With r²SCAN+rVV10, we obtain for the 180° domain wall on (11-20) in wurtzite BN (the armchair inversion boundary, at -2% biaxial strain across the polar axis) a mean B bond length inside a domain of 1.544 Å, a mean B bond length at the domain wall of 1.535 Å and an average B bond length in the activated state for wall propagation of 1.531 Å.